DFT results

Formula & Symmetry & System & Method & Remark & Result \\
\hline
LaNiSn & No. 194 & - & r²SCAN & doubtful: it relaxed to a cell whose proportions differ from the given one's by over 8% & density of states N(E) averaged over approximately E$_F$ ± 0.2 eV 1.214 states/eV per atom \\
AuAl & P6/mmm & - & r2SCAN-L & - & density of states N(E) averaged over approximately E$_F$ ± 0.2 eV 0.354 states/eV per atom \\
CoAl4 & I4/mmm & - & GGA-PBEsol & - & density of states N(E) averaged over approximately E$_F$ ± 0.2 eV 0.431 states/eV per atom; isotropically averaged Drude plasma energy 6.498 eV; ħω_p,ab 6.796 eV; unscreened plasma frequency along c 5.858 eV; direction-averaged ρλ 9.627 10⁻¹⁶ Ω m²; in-plane ρ$_0$ × λ (⊥ c) 9.213 10⁻¹⁶ Ω m² \\
Ca$_2$PdAu & No. 38 & - & DFT-LDA & - & density of states N(E) averaged over approximately E$_F$ ± 0.2 eV 0.415 states/eV per atom; average v$_F$ 5.560 10⁵ m/s \\
CaCu$_4$In & No. 216 & +1.5% [001] uniaxial strain & v2-sregTM & - & density of states N(E) averaged over approximately E$_F$ ± 0.2 eV 0.470 states/eV per atom \\
BaRu$_2$Sb$_2$ & No. 139 & - & MS-PBEl & - & density of states N(E) averaged over approximately E$_F$ ± 0.2 eV 0.343 states/eV per atom \\
Ti$_6$PtSn$_2$ & No. 189 & - & optB86b-vdW & - & density of states N(E) averaged over approximately E$_F$ ± 0.2 eV 0.974 states/eV per atom \\
Ga$_4$AlNSb$_4$ & No. 160 & - & r²SCAN & - & density of states N(E) averaged over approximately E$_F$ ± 0.2 eV 0.120 states/eV per atom \\